We ran r2SCAN+rVV10 on the etch step (*N)2Si(OH)2 + H2O(g) + H2O(g) → (*N)Si(OH)3 + *NH + H2O(g) (H2O breaking the Si-N back bond, with a second H2O as the proton's relay; once the site has reacted with 1 H2O; the site also has a dative bond to *NH2) on β-Si$_3$N$_4$(0001) slab capped with 6.0 OH/nm² and 6.0 NH/nm² (periodic slab with a lateral area of 1.50 nm²) (remark: the saddle covers only part of the step; the surface is metastable, as it has a lower form) and found that its Si-O distance at the transition state (a bond that the reaction forms) is 1.86 Å, its O-H distance at the transition state (a bond that the reaction forms) is 1.08 Å, its N-H distance at the transition state (a bond that the reaction forms) is 1.36 Å, its O···H distance in the TS, shorter of the two bonds that break is 1.20 Å, its transition-state O-H bond length, longer of the two bonds broken is 1.37 Å and its silicon–nitrogen separation in the transition state for the bond that breaks is 2.02 Å. We ran r2SCAN+rVV10 on the reaction O-SiHMe2* + O3 → O-SiMe2(OOOH)* (oxidant's insertion; following O-H* + SiH2Me2 → O-SiHMe2* + H2; the grafted Si is bonded to one O of the surface) on hydroxylated α-cristobalite SiO$_2$(101) with 4.9 single silanols per nm² (1.63 nm² slab cell) and found that its R(Si-O) in the transition-state geometry, new bond is 3.58 Å, its R(H-O) in the transition-state geometry, new bond is 1.53 Å, its transition-state interatomic distance of the Si–H bond broken in the reaction is 1.59 Å and its lower bound on ν$_{imag}$ at the transition state is 151 1/cm.